| compound | symmetry | system | functional | remark | result |
|---|---|---|---|---|---|
| dihafnium sulfide | P63/mmc, hexagonal | (0001) slab | r²SCAN+rVV10 | - | surface energy 1.74 J/m2 |
| ScIn2Cl5 | Pnma, orthorhombic | - | HSE06 | - | computed band gap 3.78 eV |
| Sm5Ir2Bi | I4/mcm | - | r²SCAN | - | mean linear thermal expansion at 300 K in the full quasi-harmonic approximation by r2SCAN 16.1 10⁻⁶/K; share of the positive part of the expansion at 300 K that modes with a negative Grüneisen parameter cancel, by r2SCAN 0.00 % |
| HgCd2Te3 | Cmc21, orthorhombic | - | HSE06 | - | computed band gap 1.06 eV |
| LiGaGe2Se6 | Cc, monoclinic | (010) slab | r²SCAN | perhaps lowered by a distortion | surface energy 0.40 J/m2 |
| cadmium polonide | F-43m, cubic | - | r²SCAN | - | bulk modulus 35 GPa |
| Gd4AsSe3 | R-3m, rhombohedral | gap: HSE06, wavelength: 365, period: 100, width: 30, height: 150 | Meep, on r²SCAN | - | wire-grid extinction ratio at 365 nm 10.4 dB; wire-grid transmittance at 365 nm 75 % |
| AgBTe2 | I-42d | - | r²SCAN | - | net magnetic moment 0.00 μB/atom |